DFT results

* FeCo5 (P-62m): PBEsol+DMFT maximum PM-phase persistent d-shell moment 1.422 Bohr magnetons, maximum instantaneous local moment of a d shell 2.229 Bohr magnetons, QP mass enhancement 2.139
* GeV3C3Sn (Amm2, #38): PBEsol+DMFT maximum PM-phase persistent d-shell moment 0.260 Bohr magnetons, maximum instantaneous local moment of a d shell 1.772 Bohr magnetons, QP mass enhancement 1.219
* Mn2CoSn (F-43m, #216), +1.2% uniaxial deformation along [111]: PBEsol+DMFT maximum PM-phase persistent d-shell moment 3.575 Bohr magnetons, maximum instantaneous local moment of a d shell 3.722 Bohr magnetons
* Ti2MoSn (P4/mmm, #123): PBEsol+DMFT maximum PM-phase persistent d-shell moment 0.095 Bohr magnetons, maximum instantaneous local moment of a d shell 1.706 Bohr magnetons, QP mass enhancement 1.170
* Ni3PtAu4 (R-3m): PBEsol+DMFT maximum PM-phase persistent d-shell moment 0.614 Bohr magnetons, maximum instantaneous local moment of a d shell 1.033 Bohr magnetons, QP mass enhancement 3.518
* CsNaCrCl6 (P312): PBEsol+DMFT maximum PM-phase persistent d-shell moment 2.220 Bohr magnetons, maximum instantaneous local moment of a d shell 2.576 Bohr magnetons
* CoPt7 (I4/mmm, #139): PBEsol+DMFT maximum PM-phase persistent d-shell moment 1.845 Bohr magnetons, maximum instantaneous local moment of a d shell 2.031 Bohr magnetons
* YZn3Co2 (Cmmm): PBEsol+DMFT maximum PM-phase persistent d-shell moment 0.562 Bohr magnetons, maximum instantaneous local moment of a d shell 1.467 Bohr magnetons, QP mass enhancement 1.896
* TiSiP2 (Pm), on the lattice of ZrSiP2: PBEsol+DMFT maximum PM-phase persistent d-shell moment 0.032 Bohr magnetons, maximum instantaneous local moment of a d shell 1.579 Bohr magnetons
* V2Tl (I4/mmm, #139): PBEsol+DMFT maximum PM-phase persistent d-shell moment 0.273 Bohr magnetons, maximum instantaneous local moment of a d shell 1.952 Bohr magnetons, QP mass enhancement 1.380
* Mo2H (I41/amd, #141), with the lattice vectors of V2H: PBEsol+DMFT maximum PM-phase persistent d-shell moment 0.106 Bohr magnetons, maximum instantaneous local moment of a d shell 1.717 Bohr magnetons, QP mass enhancement 1.096
* YCo2SiP (I4mm): PBEsol+DMFT maximum PM-phase persistent d-shell moment 0.304 Bohr magnetons, maximum instantaneous local moment of a d shell 1.383 Bohr magnetons, QP mass enhancement 1.547